| crystal | symmetry | case | method | remark | result |
|---|---|---|---|---|---|
| clean TiN(100) surface | - | surface N atom (bonded to 5 Ti, and to Zr of the adsorbate; 0.1 Å above the adsorbate-free surface's top heavy atom) beside the adsorbed product of the step Zr(NMe2)4 → Zr(NMe2)3* + NMe2*, adsorbate coverage of 0.86 per nm² | PBEsol ΔSCF on r²SCAN+rVV10 geometries | its lab check passed, but had no case like this; the program warned about the relaxation's electronic state; the product may have lower forms | N 1s core-level binding energy relative to E_F (calibrated against one experimental peak) 397.64 eV; N 1s binding energy shift relative to the substrate peak 0.20 eV |
| bare Co(0001) slab | - | C atom (bonded to 3 H and C) of intact adsorbed BuNH2, adsorbate coverage of 1.19 per nm² | r²SCAN on r²SCAN+rVV10 geometries | - | ground-state q_Bader(C) 0.02 e |
| triclinic ordered GeSe0.75S0.25 | #2 | nitrogen interstitial (N_i), ordered alloy, at the chemical-potential limit that minimizes the defect formation energy, μ_N = -1.03 eV referenced to the element | r²SCAN+rVV10 with HSE06 band edges | a lower state may be missing; not checked against measurements | formation energy at the VBM for charge state -1 3.46 eV; formation energy at the VBM for charge state -3 5.86 eV; formation energy with the Fermi level at midgap 2.73 eV |
| bare Mo(110) | - | band of the C-H stretch of CH3 bonded to Mo and Si (the lower in wavenumber of 2 such; 2 modes per cell) at the reacting site after the step SiMe3(NMe2) → SiMe3* + NMe2*, 1.1 nm² cell | r²SCAN+rVV10 | such values missed their lab check in r2SCAN+rVV10; the product may have lower forms | intensity-weighted mean harmonic frequency 2607 cm⁻¹; Morse-estimated fundamental ν_01 2476 cm⁻¹; ν̃_harm with H replaced by ²H 1905 cm⁻¹ |
| monolayer GaSe on a polar monolayer of α-In2Se3-type Al2Se3 | - | 1×1 on 1×1 cells, the polar layer strained to fit, the polar layer's dipole away from GaSe, which lies on its sixfold side | HSE06 on r²SCAN+rVV10 geometries | not checked against measurements | calculated energy gap 1.48 eV |
| HF-mediated Ga–As bond scission in the GaAs model cluster Ga(OH)2(H2O)-AsH2 in water | - | 1 explicit waters added, 1 mol/L etchant, incoming group attaches to the metal first | ωB97M-V/C-PCM//B3LYP-D4 | this method missed its lab check; the metal has fewer neighbors than in many solids, so may react far more easily than its film; the metal may hold too few waters; ωB97M-V's barriers on metals are below measured ones | Gibbs energy of activation at 25 °C taken as the largest increase from the reactants or any preceding minimum 89.0 kJ mol⁻¹; log₁₀(k_TST/s⁻¹) per bond (25 °C, [etchant] = 1 M) -2.8 |
| As vacancy near the interface of Al2O3 on As-terminated GaAs(001) | - | 3.6 Å into the GaAs from interface 1, the upper As-terminated (001) face of GaAs against Al2O3, at a site bonded to 4 Ga | HSE06 hybrid DFT | one site in one model; includes a wider rearrangement of the stack; the defect moves or rebonds away from this site; not converged with the cell's size; this method missed its lab check | thermodynamic charge-state transition energy (+1/-1) from the valence band top of GaAs 0.61 eV; CTL (+1/-1) depth below the GaAs CBM 0.64 eV; Fermi level above the amorphous Al2O3 VBM at which charge states +1 and -1 have equal formation energy 4.57 eV; E_CBM(a-Al2O3) − ε(+1/-1) 0.86 eV |
| an O vacancy near the interface of amorphous SiO2 on β-Ga2O3(-201) | - | 1.0 Å into the β-Ga2O3 from interface 1, at a site bonded to 3 Ga + 1 Si, Fermi level at the VBM of β-Ga2O3, against O2 molecules | HSE06 hybrid DFT | one site in one model; not converged with the cell's size; not checked against measurements | E^f (q = +2) -1.36 eV |
| gaseous InO(OH) | - | name: hydroxooxoindium | binary-encounter-Bethe (BEB) theory on G0W0 levels//ωB97X-D3(BJ) | not checked against measurements | total electron-impact ionization cross section Q_ion(10 eV) 0.0626 Å²; total electron-impact ionization cross section Q_ion(12 eV) 0.510 Å²; total electron-impact ionization cross section Q_ion(15 eV) 1.47 Å²; total electron-impact ionization cross section Q_ion(20 eV) 3.02 Å²; total electron-impact ionization cross section Q_ion(30 eV) 5.19 Å²; total electron-impact ionization cross section Q_ion(50 eV) 7.47 Å² |
| Cl* on Si-terminated tetragonal MoSi2(112) pre-covered with 2.4 (CH3)3CN nm⁻² | - | 1.65 nm² surface supercell | RPBE//rev-vdW-DF2 | the same calculation in rev-vdW-DF2 missed its lab check on clean surfaces; the clean surface's cell may differ in width | adsorption energy penalty vs. the clean surface (positive = weaker binding) 0.30 eV |
| amorphous Ga-Zn-O with Ga:Zn = 5:1 | - | Zn atom (bonded to 4 O at 1.86 to 2.35 Å), melt-quench model no. 7, without defects | LAK on r²SCAN geometries | such values missed their lab check; a learned potential made the glass | ⁶⁷Zn quadrupolar coupling constant C_Q 45.3 MHz |
| Se-doped 3C-SiC (F-43m) with 6.25% of the C sites substituted (3.0×10²¹ cm⁻³) | - | regularly spaced neutral dopants, constrained to the pristine r2SCAN cell, no SO coupling | LAK on r²SCAN geometries | the same calculation in HSE06 missed its lab check | calculated energy gap change of the dopant-free host with an equal number of excess electrons in a homogeneous neutralizing background -0.204 eV; optical effective mass of the undoped host with the same number of electrons added in a jellium background 0.457 m0; intraband plasma frequency of the pure host at equal electron doping with a homogeneous neutralizing background 4.27 eV |
| formation of H* and Si* from SiH* on a CoSi2(110) slab whose termination exposes both Co and Si atoms | - | - | rev-vdW-DF2 | not checked against measurements | energy change of the surface reaction, each species adsorbed on its own 0.36 eV |
| bare Ge(100), with buckled dimers (p(2×2)) | - | band of the symmetric N-C stretch of CH3 bonded to N (one mode per cell) at the reacting site after the step SiMe3(NMe2) → SiMe3* + NMe2*, 1.3 nm² cell | r²SCAN+rVV10 | the product may have lower forms | ⟨d⟩ of the stretching bonds 1.452 Å; Cartesian force constant of the bonded pair projected onto the bond axis 20.2 eV/Å² |
| free-standing ZrO2 slab (parent phase: polar orthorhombic Pca21, orientation: (010), cation layers: 6) | - | polar axis: c, biaxial strain: -1.5%, adsorbates: none | r²SCAN+rVV10 | not checked against measurements; it may have no barrier to the lower form; only metastable | surface excess stress parallel to the cell edge of length 5.01 Å (positive values indicate tension) -1.38 N/m; diagonal component of the surface stress tensor perpendicular to the 5.01 Å lattice vector (tension taken as positive) 1.67 N/m; absolute value of the shear surface stress τ_xy with x parallel to the 5.01 Å lattice vector 0.00 N/m |
| gas-phase protolysis Si(CH3)3(N(CH3)2) + CH3SH → Si(CH3)2(N(CH3)2)(SCH3) + CH4 | - | - | r²SCAN-D4//ωB97X-D3(BJ) | the same calculation in ωB97M-V missed its lab check on activation energies | singlet TS enthalpy relative to isolated reactants (T = 298 K) 180.1 kJ mol⁻¹ |